{"formula": "CaF2", "sg": "Fm-3m", "case": "started as Immm", "xc": "MS-PBEl", "energy relative to the fluorite structure [meV/atom]": 0.02}